Nb2V3Ge [P6_3/mmc] was studied in DFT (r2SCAN), where its average partial charge on niobium by Bader partitioning equals 0.50 e, its average partial charge on vanadium by Bader partitioning equals 0.10 e and its average partial charge on germanium by Bader partitioning equals -1.31 e. Cd3IO6 [R-3] was studied in DFT (r2SCAN), where its average partial charge on cadmium by Bader partitioning equals 1.34 e, its average partial charge on iodine by Bader partitioning equals 3.08 e and its average partial charge on oxygen by Bader partitioning equals -1.19 e. Within DFT (r2SCAN), Pd3Pt3Sn2 [Pmmm] is found to have an average partial charge on palladium by Bader partitioning of -0.18 e, an average partial charge on platinum by Bader partitioning of -0.54 e and an average partial charge on tin by Bader partitioning of 1.07 e. Within r²SCAN+U, Mn3OF5 [P-1] is found to have an average partial charge on manganese by Bader partitioning of 1.75 e, an average partial charge on oxygen by Bader partitioning of -1.20 e and an average partial charge on fluorine by Bader partitioning of -0.81 e. NaAg2PtCl8 [P2/m] was studied in r²SCAN+rVV10, where its average partial charge on sodium by Bader partitioning equals 0.88 e, its average partial charge on silver by Bader partitioning equals 0.72 e, its average partial charge on platinum by Bader partitioning equals 1.07 e and its average partial charge on chlorine by Bader partitioning equals -0.42 e. Within DFT (r2SCAN), Ni3VS4 [P-43m] is found to have an average partial charge on nickel by Bader partitioning of 0.52 e, an average partial charge on vanadium by Bader partitioning of 1.40 e and an average partial charge on sulfur by Bader partitioning of -0.74 e. Within DFT (r2SCAN), Mn5Si3-type pentaniobium trisilicide is found to have an average partial charge on niobium by Bader partitioning of 0.80 e and an average partial charge on silicon by Bader partitioning of -1.34 e. Within DFT (r2SCAN), AgRhS2 [R-3m] is found to have an average partial charge on silver by Bader partitioning of 0.31 e, an average partial charge on rhodium by Bader partitioning of 0.64 e and an average partial charge on sulfur by Bader partitioning of -0.48 e. Within DFT (r2SCAN), Na2HgGe2S6 [Cc] is found to have an average partial charge on sodium by Bader partitioning of 0.88 e, an average partial charge on mercury by Bader partitioning of 0.58 e, an average partial charge on germanium by Bader partitioning of 1.43 e and an average partial charge on sulfur by Bader partitioning of -0.87 e. cubic perovskite KMnF3 [Pm-3m] was studied in r²SCAN+U, where its average partial charge on potassium by Bader partitioning equals 0.90 e, its average partial charge on manganese by Bader partitioning equals 1.64 e and its average partial charge on fluorine by Bader partitioning equals -0.85 e. KTbO2 [R-3m] was studied in DFT (r2SCAN), where its average partial charge on potassium by Bader partitioning equals 0.81 e, its average partial charge on terbium by Bader partitioning equals 2.11 e and its average partial charge on oxygen by Bader partitioning equals -1.46 e. Within DFT (r2SCAN), Cs2ZrTe3O12 [R-3m] is found to have an average partial charge on cesium by Bader partitioning of 0.91 e, an average partial charge on zirconium by Bader partitioning of 2.73 e, an average partial charge on tellurium by Bader partitioning of 3.52 e and an average partial charge on oxygen by Bader partitioning of -1.26 e. Within r²SCAN+rVV10, CsTl3Br6 [P2_1/c] is found to have an average partial charge on cesium by Bader partitioning of 0.85 e, an average partial charge on thallium by Bader partitioning of 0.85 e and an average partial charge on bromine by Bader partitioning of -0.57 e. Within DFT (r2SCAN), CaPd4Zn2Ga [R-3m] is found to have an average partial charge on calcium by Bader partitioning of 1.40 e, an average partial charge on palladium by Bader partitioning of -0.66 e, an average partial charge on zinc by Bader partitioning of 0.30 e and an average partial charge on gallium by Bader partitioning of 0.63 e. TaNi2Se2S [P2_1/m] was studied in r²SCAN+rVV10, where its average partial charge on nickel by Bader partitioning equals 0.15 e, its average partial charge on tantalum by Bader partitioning equals 1.69 e, its average partial charge on selenium by Bader partitioning equals -0.64 e and its average partial charge on sulfur by Bader partitioning equals -0.72 e. Sc2Mg [C2/m] was studied in DFT (r2SCAN), where its average partial charge on magnesium by Bader partitioning equals -0.14 e. Nb9Mn4Ge [I4/mcm] was studied in DFT (r2SCAN), where its average partial charge on niobium by Bader partitioning equals 0.36 e, its average partial charge on manganese by Bader partitioning equals -0.51 e and its average partial charge on germanium by Bader partitioning equals -1.15 e. Within DFT (r2SCAN), SrCa2Mg2 [P4/mbm] is found to have an average partial charge on strontium by Bader partitioning of 1.02 e, an average partial charge on calcium by Bader partitioning of 1.16 e and an average partial charge on magnesium by Bader partitioning of -1.67 e. Within DFT (r2SCAN), La4AuGa12 [Im-3m] is found to have an average partial charge on lanthanum by Bader partitioning of 1.33 e, an average partial charge on gold by Bader partitioning of -0.98 e and an average partial charge on gallium by Bader partitioning of -0.36 e. Na(NH3)I [P2_1/m] was studied in r²SCAN+rVV10, where its average partial charge on sodium by Bader partitioning equals 0.86 e, its average partial charge on nitrogen by Bader partitioning equals -1.19 e, its average partial charge on hydrogen by Bader partitioning equals 0.38 e and its average partial charge on iodine by Bader partitioning equals -0.82 e. Sr2CrWO6 [I4/mmm] was studied in r²SCAN+U, where its average partial charge on strontium by Bader partitioning equals 1.64 e, its average partial charge on chromium by Bader partitioning equals 1.91 e, its average partial charge on tungsten by Bader partitioning equals 2.82 e and its average partial charge on oxygen by Bader partitioning equals -1.33 e. Within DFT (r2SCAN), Cs2Zn2Si8O19 [C2] is found to have an average partial charge on cesium by Bader partitioning of 0.88 e, an average partial charge on zinc by Bader partitioning of 1.36 e, an average partial charge on silicon by Bader partitioning of 3.35 e and an average partial charge on oxygen by Bader partitioning of -1.65 e. MoAt3 [P6_3/mcm] was studied in r²SCAN+rVV10, where its average partial charge on molybdenum by Bader partitioning equals 0.97 e and its average partial charge on astatine by Bader partitioning equals -0.32 e. Within DFT (r2SCAN), RhPt6Sb [P4/mmm] is found to have an average partial charge on rhodium by Bader partitioning of 0.33 e, an average partial charge on platinum by Bader partitioning of -0.23 e and an average partial charge on antimony by Bader partitioning of 1.03 e.